Computed values

m-HfO2, (F_O + Si_Hf) complex, charge +1, on the O site with 3 Hf at 2.04 to 2.14 Å, atom: Si with 5 O at 1.71 to 1.84 Å, part of the defect by r²SCAN -> ground-state q_Bader(Si) 3.17 e
a-InGaZnO (In:Ga:Zn = 4:1:1), In atom (bonded to 5 O; 3.45 Å from the defect) at an O vacancy (charge +2; the missing O was bonded to 3 In and 1 Zn; nearest metals Zn at 2.1 Å, In at 2.4 Å, In at 2.7 Å, In at 2.8 Å and Ga at 3.2 Å) by r²SCAN (remark: such values missed their lab check, which had only other elements; a learned potential made the glass; includes a lasting rearrangement of the glass) -> ¹¹⁵In nuclear quadrupole coupling constant (C_Q) 219 MHz, asymmetry parameter of the nuclear quadrupole interaction 0.42
gaseous AsH2(OiPr) by PBE0-D3(BJ) -> dipole moment μ 1.34 D, orbital energy of the HOMO -7.74 eV, computed HOMO-LUMO energy gap 7.24 eV, zero-point vibrational energy (ZPVE) 298.9 kJ mol⁻¹, absolute entropy at 298 K (standard state) 359 J/(mol K), wavenumber of the strongest IR-active mode in the harmonic approximation 2123 cm^-1
A-type La2O3, Al_La defect, charge 0, atom: O with 1 Al at 1.79 Å and 3 La at 2.54 to 2.65 Å, 1.8 Å from the defect by HSE06 ΔSCF on r2SCAN geometries (remark: such values missed their lab check) -> ΔE_B(O 1s) relative to the same site in the perfect lattice 0.39 eV, ΔE_B(O 1s) relative to the perfect-crystal O site average 0.52 eV
InGaZnO4 in the amorphous state, Ga atom (bonded to 4 O; to 5 O without the defect; 3.53 Å from the defect) at an O vacancy holding two H (charge +2; as one H on metal and a hydroxyl; the missing O was bonded to 3 In and 1 Zn; nearest metals Zn at 1.7 Å, In at 2.2 Å, In at 2.3 Å, In at 2.5 Å and Zn at 3.0 Å) by HSE06 on r2SCAN geometries (remark: such values missed their lab check; a learned potential made the glass; the sign means little, as η is near 1) -> NQCC C_Q for Ga-71 -9.2 MHz
gas-phase reaction W(C6H6)(CO)3 → W(C6H6)(CO)2 + CO by a collision-limit estimate on PBE0-D3(BJ) (remark: not checked against measurements; a ground state's spin is unsure) -> upper-limit estimate of log10(k_∞ / s⁻¹) at T = 200 °C -11.3, upper-limit estimate of log10(k_∞ / s⁻¹) at T = 300 °C -6.2, upper-limit estimate of log10(k_∞ / s⁻¹) at T = 400 °C -2.6
polycrystalline bcc W interconnect line with no liner, trench twice as deep as wide, 295 K, diffuse (p = 0) walls, grain length equal to conductor width by r2SCAN + a Boltzmann-Landauer line model (remark: not checked against measurements; some of the line model's inputs missed their lab checks; the comparison may favor copper) -> resistance normalised to a Cu line with a 1 nm liner, 10 nm wide trench 2.11, resistance normalised to a Cu line with a 1 nm liner, 20 nm wide trench 2.62, resistance normalised to a Cu line with a 1 nm liner, 50 nm wide trench 2.92
In2O3 in the amorphous state, In atom (neighbours O at 2.12, 2.14, 2.15, 2.18 and 2.18 Å; nearest metal In at 3.18 Å; 2.69 Å from the defect) at interstitial H (charge +1; as a hydroxyl; nearest metals In at 2.7 Å, In at 2.7 Å, In at 2.8 Å, In at 3.1 Å and In at 3.3 Å) by HSE06 ΔSCF on r2SCAN geometries (remark: not checked against measurements; a learned potential made the glass; includes a lasting rearrangement of the glass; without the cell's charged background, about 0.2 eV higher per unit of positive charge) -> XPS chemical shift ΔE_b of the In 3d level relative to its mean in the defect-free film 0.64 eV
zinc-blende BP (F-43m), Cl_P defect, q = +2, defect density 1×10²⁰ cm⁻³, without phonon-carrier scattering by HSE06 (partly with r2SCAN force constants) + T-matrix and Boltzmann transport (remark: the same calculation in r2SCAN missed its lab check on dopants that give free carriers; from a small supercell, whose images affect the defect strongly) -> κ_L at 200 K 291 W/m·K, κ_L at 400 K 144 W/m·K, κ_L at 600 K 103 W/m·K
the gas-phase reaction InCl2(OH) → InCl2 + OH by CCSD(T)//PBE0-D3(BJ) (remark: not checked against measurements) -> bond dissociation enthalpy at 298 K 344.1 kJ mol⁻¹
aqueous equilibrium [Fe(H2O)6]³⁺ + P2O7⁴⁻ ⇌ [Fe(HP2O7)(OH)(H2O)3]⁻ + 2 H2O, ligand, in any protonation state: pyrophosphate by LC-ωPBE-D3(BJ)/SMD//B3LYP-D4 with no outer waters (remark: the same calculation in ωB97M-V/SMD missed its lab check; the method's mean absolute error on like measurements is 8.8 log units) -> log K for binding at 25 °C 51.4
rutile TiO2, W_i defect by G₀W₀@r2SCAN + r2SCAN relaxation energies (remark: a lower state may be missing; spin-orbit coupling matters here, and is left out; less sure for a partly filled d or f shell; the host's gap is unsure; not converged with the cell's size; not checked against measurements) -> charge-state transition level (0/+1) referenced to the VBM 2.77 eV
gaseous CuCl(NMe3), name: chloro(trimethylamine)copper by binary-encounter-Bethe (BEB) theory on Hartree-Fock orbitals with an ωB97M-V threshold (remark: not checked against measurements; its ionization threshold is unsure; Hartree-Fock's electronic state may differ from DFT's) -> Maxwellian electron-impact ionization rate coefficient at T_e = 2 eV 5.9e-16 m³/s, Maxwellian electron-impact ionization rate coefficient at T_e = 3 eV 3.8e-15 m³/s, Maxwellian electron-impact ionization rate coefficient at T_e = 5 eV 2.2e-14 m³/s, Maxwellian electron-impact ionization rate coefficient at T_e = 10 eV 1.1e-13 m³/s
bare (111) face of copper, bis(cyclopentadienyl)ruthenium adsorbed on a full inhibitor layer of aniline (bound by aniline → C6H6N* + ½ H2; 5.4 per nm²), 1.48 nm² of surface per supercell by rev-vdW-DF2//r2SCAN+rVV10 (remark: not checked against measurements) -> non-dissociative adsorption energy (negative if bound) -0.40 eV
zinc-blende GaP (F-43m), O on P's site next to interstitial H, in its lowest form at each charge by HSE (remark: not checked against measurements) -> min eig(P_ij), elastic dipole tensor, q = +2, E_F − E_VBM = 0 (positive for expansion) 0.7 eV, intermediate principal component of the defect elastic dipole in charge state +2, Fermi energy at the valence-band maximum, positive for a defect that expands the host 7.2 eV, largest principal value of the elastic dipole tensor in charge state +2 with the Fermi level at the VBM (positive for lattice expansion) 8.3 eV
AlHF adsorbed on Mo(110) by r2SCAN+rVV10//rev-vdW-DF2 (remark: the same calculation in rev-vdW-DF2 missed its lab check; some starts fell apart, so it may be short-lived) -> formation energy using bulk aluminum and the gas-phase HF molecule as references -3.01 eV